Calculated properties

We ran the Boltzmann equation for a metal (r²SCAN, scaled by Ziman's formula, with PBEsol's spin-orbit correction) on intermetallic Ta₃Tc (space group P4/mmm) (spin-orbit: if heavy) and found that its resistivity due to phonon scattering at 77 K, calculated with Ziman's formula is 1.24 micro-ohm cm.
We ran a model fitted to full electron-phonon transport (PBEsol, on bands fitted to HSE06's, with spin-orbit coupling) on the hafnium iodide HfI₂ (space group P6₃/mmc) (carriers: holes) and found that its peak directionally averaged thermoelectric power factor for holes, predicted by a model fit to full matrix elements is 160 μW/(cm K²).
We ran r²SCAN+U on Ba₃WO₆ (tribarium tungstate) (space group P2₁/c) and found that its net spin moment is 0.00 μB/atom.
We ran r2SCAN meta-GGA on the gallium aluminum nitride GaAl₃N₄ (space group Pm) and found that its shear modulus is 127 GPa and its Young modulus is 317 GPa.
We ran r2SCAN meta-GGA on a (101) slab of intermetallic Gd₂Mn₂Ni₅Cu₃ (space group Cmcm) and found that its E_surf is 1.83 J/m².
When Fe2Ga3N5 (space group Imm2) is calculated with HSE06 hybrid DFT, the calculated bandgap is 2.42 eV.
When Ca8Pd (space group Fm-3m) is calculated with r2SCAN meta-GGA, the compression modulus is 20 GPa.
When B18O21N4 (space group R32) is calculated with r²SCAN, at 300 K with vibrations, the equilibrium volume at 300 K (r2SCAN + phonons) is 42.70 Å³ per atom.
We ran r²SCAN+U on KCuFe(PO₄)₂ (space group P2₁/c) and found that its formation energy per atom is -2.18 eV per atom.
When a (101̄7) slab of Ge₄SbPTe₄ (space group R3m) is calculated with r2SCAN meta-GGA, the E_surf is 0.29 J/m².
We ran r2SCAN meta-GGA on a (031) slab of tantalum oxide Ta₆O (space group Fddd) and found that its E_surf is 2.25 J/m².
We ran r2SCAN meta-GGA on Ba₂BiAlTe₂Se₃ (space group Pnma) and found that its shear modulus is 15 GPa and its Young modulus is 37 GPa.